First-principles data

formula & case & functional & remark & net charge on the reacting Si atom from Bader analysis of the transition state [e] \\
\hline
hydroxylated α-cristobalite SiO$_{2}$(101) (single silanols, 4.9 OH/nm²) & reaction O-SiH3* + tBuOH → O-SiH2(OtBu)* + H2 (co-reactant's ligand exchange; following O-H* + SiH3(NiPr2) → O-SiH3* + HNiPr2; the grafted Si is bonded to one O of the surface), 1.63 nm² cell & r2SCAN+rVV10 & charges from the smooth valence density & 2.90 \\